Calculated properties

[WC] niobium disulfide (P6₃/mmc), sheet, thickness 1 layer: vacuum work function = 6.15 eV
[PBE] yttrium niobate (001) surface (P2/c), t_film = 10.6 Å: mean nearest-neighbour (NN) spacing = 1.944 Å, geometric slab thickness excluding atomic radii = 10.02 Å, shortest interatomic distance = 1.824 Å